Simulation summary

| Compound | Space group | System | Method | Result | lab value |
|---|---|---|---|---|---|
| Ca₂Nb₂O₇ | #12 | - | HSE06 | calculated least direct gap 5.80 eV | - |
| LiLaCl₄ | #88 | temperature: 300 | r²SCAN+rVV10 | lattice thermal conductivity in its best direction at 300 K by the Boltzmann equation in r2SCAN 1.72 W/(m K); mean lattice thermal conductivity with one isotope of each element at 300 K by the Boltzmann equation in r2SCAN 1.49 W/(m K); share of the heat-carrying phonons' scattering that is by four-phonon collisions at 300 K by the Boltzmann equation in r2SCAN 14.0 %; free path beyond which half of the heat is carried at 300 K by the Boltzmann equation in r2SCAN 24.2 nm; lattice thermal conductivity along a at 300 K by the Boltzmann equation in r2SCAN 1.37 W/(m K); lattice thermal conductivity along b at 300 K by the Boltzmann equation in r2SCAN 1.37 W/(m K) | - |
| Tl₂PtF₆ | #164 | - | r²SCAN | net magnetic moment 0.00 μB per atom | - |
| CdInAlTe₄ | #82 | - | HSE06+D3 | calculated least direct gap 2.12 eV; density 5.70 g/cm³; energy above competing phases -5 meV/atom | - |
| Y₃GaO₆ | #36 | temperature: 300, mass of: Ga, mass: 129.0 | Boltzmann equation in r²SCAN, with Ga's mass set to 129 | share of the lattice thermal conductivity that is tunnelling between modes at 300 K by the Boltzmann equation in r2SCAN, with one element's mass changed 7.73 %; share of the heat-carrying phonons' scattering that is by four-phonon collisions at 300 K by the Boltzmann equation in r2SCAN, with one element's mass changed 4.2 %; free path beyond which half of the heat is carried at 300 K by the Boltzmann equation in r2SCAN, with one element's mass changed 52.9 nm; lattice thermal conductivity along a at 300 K by the Boltzmann equation in r2SCAN, with one element's mass changed 5.51 W/(m K); lattice thermal conductivity along b at 300 K by the Boltzmann equation in r2SCAN, with one element's mass changed 4.18 W/(m K); lattice thermal conductivity along c at 300 K by the Boltzmann equation in r2SCAN, with one element's mass changed 6.58 W/(m K) | - |
| Sr₅Zn₆ | #65 | - | r²SCAN | volume 29.7 Å³ per atom | - |
| LiZn₂InS₄ | #121 | - | r²SCAN+rVV10 | bulk modulus 61 GPa | - |
| Sr₄PdO₆ | #167 | - | r²SCAN | density 5.65 g/cm³; energy above competing phases -28 meV/atom; cohesive energy 5.02 eV/atom | - |
| MgCu₂ Laves phase | - | - | r²SCAN+rVV10 | shear modulus 42 GPa; Young's modulus 111 GPa | shear modulus 36 GPa (Voigt average from measured stiffnesses) |
| Sc₅SbSe₄ | #71 | (105) facet | r²SCAN | work function 3.32 eV | - |
| Bi₄MgTe₇ | #164 | - | HSE06 | calculated band gap 1.21 eV | - |
| Ho₅Pt₂Te₂ | #64 | - | r²SCAN | free path beyond which half of the heat is carried at 300 K by the Boltzmann equation in r2SCAN 11.7 nm; share of the heat-carrying phonons' scattering that is by four-phonon collisions in r2SCAN at 300 K 7 % | - |